1. cubic TiSb (space group Fm3̄m): DFT (r2SCAN) bulk elastic modulus 86 GPa
2. Ti₃AlC₂ MAX phase: DFT (PBEsol) bulk elastic modulus 168 GPa; vs measured: bulk modulus 156 GPa (MAX phase)